formula; symmetry; case; method; remark; result
Bi1 O3 Y1; No. 161; nitrogen-on-oxygen substitution (N_O); r2SCAN with HSE06 band edges; further charges may be stable; "no. of unpaired electrons for defect charge +3 2; no. of unpaired electrons for defect charge +1 0.00; no. of unpaired electrons for defect charge 0 1; no. of unpaired electrons for defect charge -1 0.00"
AlN; P42/mnm; Eu on Al's site; r2SCAN with HSE06 band edges; -; "no. of unpaired electrons for defect charge +1 5; no. of unpaired electrons for defect charge 0 6; no. of unpaired electrons for defect charge -1 7"